First-principles data

| compound | symmetry | case | functional | remark | result |
|---|---|---|---|---|---|
| boron monophosphide | #216 | (111)-oriented surface, 18.3 Å slab cleaved between layers 1.96 Å apart to expose B and P on opposite faces, positions optimized in the 1×1 cell, uppermost boron atom of the boron face | r2SCAN | may depend on the slab's thickness | z − z_bulk (z along the outward surface normal) -0.22 Å; displacement parallel to the surface from the ideal bulk site 0.00 Å; Bader charge 0.95 e; shortest boron-phosphorus distance 1.89 Å; magnetic moment on the atom 0.31 Bohr magnetons |
| pentatitanium trisilicide | #193 | (0001)-oriented surface, Mn5Si3-type structure, 15.3 Å slab, relaxed in the 1×1 cell, cut between atomic planes 1.28 Å apart, with Ti outermost on one side and Ti and Si on the other, on the side cut with Ti outermost, for the outermost Ti atom | r2SCAN | r2SCAN probably overstates the clean faces' magnetism | z − z_bulk (z along the outward surface normal) 0.01 Å; displacement parallel to the surface from the ideal bulk site 0.00 Å; Bader charge 0.88 e; nearest-neighbour Ti-Ti distance 2.513 Å; magnetic moment on the atom 1.12 Bohr magnetons |
| Rh | Fm-3m | step along [001] on the (110) surface, unreconstructed, one layer high, from the vicinal (430) surface with terraces 9.3 Å wide, for the Rh atom with 9 neighbours within 3.20 Å | PBEsol | - | z − z_bulk (z along the outward normal of the vicinal surface) -0.05 Å; mean bond-length relaxation (d − d_bulk)/d_bulk -0.9 %; centre of the occupied d band (ε_d − E_F) -2.63 eV |
| NiAl | Pm-3m | (210) surface, 15.4 Å slab, relaxed in the 1×1 cell, cut between atomic planes 0.64 Å apart, with Ni outermost on one side and Al on the other, on the side cut with Ni outermost, for the outermost Ni atom | r2SCAN | r2SCAN probably overstates the clean faces' magnetism | z − z_bulk (z along the outward surface normal) -0.16 Å; displacement parallel to the surface from the ideal bulk site 0.02 Å; Bader charge -1.27 e; shortest nickel-aluminum distance 2.353 Å |
| Si | Fd-3m | (310) surface, 18.1 Å slab, relaxed in the 1×1 cell, a cut that shares one atomic plane's atoms between the two sides, for the Si atom 1.26 Å below the outermost atom | r2SCAN | - | z − z_bulk (z along the outward surface normal) 0.29 Å; displacement parallel to the surface from the ideal bulk site 0.24 Å; Bader charge 0.28 e; nearest-neighbour Si-Si distance 2.345 Å |
| CeO2 | Fm-3m | (110) surface, fluorite-type structure, 15.4 Å slab, relaxed in the 1×1 cell, cut between atomic planes 1.92 Å apart, with Ce and O outermost on both sides, for the outermost O atom | r2SCAN | may depend on the slab's thickness | z − z_bulk (z along the outward surface normal) -0.04 Å; displacement parallel to the surface from the ideal bulk site 0.07 Å; Bader charge -1.16 e; shortest oxygen-cerium distance 2.293 Å |
| RuTi | #221 | (100)-oriented surface, outermost Ru atom on the Ru-terminated side of a relaxed Ti/Ru-terminated slab, 15.3 Å thick, 1×1 surface cell, interlayer spacing 1.53 Å at the cut | r2SCAN | r2SCAN probably overstates the clean faces' magnetism | z − z_bulk (z along the outward surface normal) -0.21 Å; displacement parallel to the surface from the ideal bulk site 0.00 Å; Bader charge -0.90 e; shortest ruthenium-titanium distance 2.503 Å; magnetic moment on the atom 0.00 Bohr magnetons |
| copper | #225 | kink in the [1-10]-oriented step on the (110) surface, Cu atom with coordination number 8 (cutoff 3.03 Å) on the unreconstructed (10 11 -2) vicinal surface, kink spacing 10.1 Å, terrace width 9.4 Å | PBEsol | - | z − z_bulk (z along the outward normal of the vicinal surface) -0.04 Å; mean bond-length relaxation (d − d_bulk)/d_bulk -1.0 %; centre of the occupied d band (ε_d − E_F) -2.48 eV |
| titanium | #194 | (10-11)-oriented surface, Ti atom 2.12 Å beneath the top atom of a relaxed 1×1 slab, 15.6 Å thick, cleaved across a 1.86 Å interlayer gap | r2SCAN | in r2SCAN the structure is unstable, or nearly so, even before it's strained; r2SCAN probably overstates the clean faces' magnetism | z − z_bulk (z along the outward surface normal) 0.01 Å; displacement parallel to the surface from the ideal bulk site 0.02 Å; nearest-neighbour Ti-Ti distance 2.799 Å; magnetic moment on the atom 0.12 Bohr magnetons |
| carborundum | #186 | (10-14)-oriented surface, 4H polytype, 16.5 Å slab, relaxed in the 1×1 cell, cut between atomic planes 0.16 Å apart, with Si outermost on one side and C on the other, on the side cut with C outermost, for the C atom 0.31 Å below the outermost atom | r2SCAN | may depend on the slab's thickness | z − z_bulk (z along the outward surface normal) -0.14 Å; displacement parallel to the surface from the ideal bulk site 0.85 Å; Bader charge -1.30 e; nearest-neighbour C-C distance 1.384 Å; magnetic moment on the atom 0.00 Bohr magnetons |
| iridium | #225 | kink in the {100}-microfaceted close-packed step (A step) on the (111) surface, unreconstructed vicinal (15 13 23) surface, kink spacing 12.2 Å, terrace width 8.9 Å, averaged over Ir atoms with coordination number 9 (cutoff 3.25 Å) | PBEsol | - | z − z_bulk (z along the outward normal of the vicinal surface) -0.07 Å; mean bond-length relaxation (d − d_bulk)/d_bulk -1.1 %; centre of the occupied d band (ε_d − E_F) -3.23 eV |
| dipalladium silicide | #189 | (10-10)-oriented surface, Fe2P-type structure, 16.8 Å slab, relaxed in the 1×1 cell, cut between atomic planes 1.49 Å apart, with Pd and Si outermost on one side and Pd on the other, on the side cut with Pd outermost, for the Si atom 1.79 Å below the outermost atom | r2SCAN | may depend on the slab's thickness; the slab may have begun to change phase, so it may depend on the thickness | z − z_bulk (z along the outward surface normal) 0.15 Å; displacement parallel to the surface from the ideal bulk site 1.75 Å; Bader charge 1.02 e; shortest silicon-palladium distance 2.348 Å |
| Mg | P63/mmc | (01-12) surface, 16.9 Å slab, relaxed in the 1×1 cell, cut between atomic planes 0.63 Å apart, for the outermost Mg atom | r2SCAN | - | z − z_bulk (z along the outward surface normal) -0.07 Å; displacement parallel to the surface from the ideal bulk site 0.06 Å; nearest-neighbour Mg-Mg distance 3.083 Å |
| aluminium | #225 | kink in the [011]-oriented step on the (100) surface, unreconstructed kinked (29 -5 3) surface with 10.3 Å terraces and a kink every 11.4 Å, mean over Al sites with CN = 8 (r_cut = 3.41 Å) | PBEsol | - | z − z_bulk (z along the outward normal of the vicinal surface) -0.01 Å; mean bond-length relaxation (d − d_bulk)/d_bulk 0.0 % |
| Ni | Fm-3m | step along [010] on the (100) surface, unreconstructed, one layer high, from the vicinal (501) surface with terraces 8.7 Å wide, for the Ni atom with 6 neighbours within 2.94 Å | PBEsol | - | z − z_bulk (z along the outward normal of the vicinal surface) -0.11 Å; mean bond-length relaxation (d − d_bulk)/d_bulk -2.6 %; centre of the occupied d band (ε_d − E_F) -1.60 eV; magnetic moment on the atom 0.78 Bohr magnetons |
| aluminium phosphide | #216 | (100)-oriented surface, relaxed 1×1 slab with Al and P terminations, thickness 19.2 Å, interlayer spacing at the cut 1.37 Å, Al-terminated side, P at a depth of 1.39 Å from the outermost atom | r2SCAN | may depend on the slab's thickness | z − z_bulk (z along the outward surface normal) 0.01 Å; displacement parallel to the surface from the ideal bulk site 0.00 Å; Bader charge -2.12 e; shortest phosphorus-aluminum distance 2.381 Å; magnetic moment on the atom 0.05 Bohr magnetons |
| IrAl | Pm-3m | (111) surface, 15.5 Å slab, relaxed in the 1×1 cell, cut between atomic planes 0.86 Å apart, with Al outermost on one side and Ir on the other, on the side cut with Al outermost, for the outermost Al atom | r2SCAN | r2SCAN probably overstates the clean faces' magnetism | z − z_bulk (z along the outward surface normal) -0.07 Å; displacement parallel to the surface from the ideal bulk site 0.00 Å; Bader charge 1.68 e; shortest aluminum-iridium distance 2.594 Å |
| platinum | #225 | open ledge with line direction [11-2] on the (111)-oriented surface, Pt atom coordinated by 10 atoms within 3.32 Å, non-reconstructed (354) vicinal with single-height steps separating terraces of width 11.1 Å | PBEsol | - | z − z_bulk (z along the outward normal of the vicinal surface) 0.21 Å; mean bond-length relaxation (d − d_bulk)/d_bulk 0.8 %; centre of the occupied d band (ε_d − E_F) -2.82 eV |
| cobalt metal | #194 | alternating A- and B-type close-packed steps on the (0001) surface, stepped (01-14) surface, unreconstructed, one-layer-high steps alternating between two types, terraces 4.2 Å wide, Co coordinated 9-fold within 2.92 Å | PBEsol | - | z − z_bulk (z along the outward normal of the vicinal surface) -0.04 Å; mean bond-length relaxation (d − d_bulk)/d_bulk -1.2 %; centre of the occupied d band (ε_d − E_F) -2.06 eV; magnetic moment on the atom 1.70 Bohr magnetons |
| stannic oxide | #136 | (110)-oriented surface, structure type: rutile, slab thickness: 16.8 Å, surface cell: 1×1 (relaxed), atomic plane spacing at cut: 0.75 Å, termination: O (both sides), atom: Sn, depth below outermost atom: 1.17 Å | r2SCAN | - | z − z_bulk (z along the outward surface normal) 0.18 Å; displacement parallel to the surface from the ideal bulk site 0.00 Å; Bader charge 2.53 e; shortest tin-oxygen distance 1.981 Å |
| CuPd | #221 | (111)-oriented surface, Cu termination, Cu site 1.38 Å deeper than the outermost atom, 15.5 Å slab with Pd-terminated back face, cleaved at a 0.86 Å interplanar gap, geometry optimized with 1×1 periodicity | r2SCAN | - | z − z_bulk (z along the outward surface normal) 0.16 Å; displacement parallel to the surface from the ideal bulk site 0.00 Å; Bader charge 0.21 e; shortest copper-palladium distance 2.521 Å |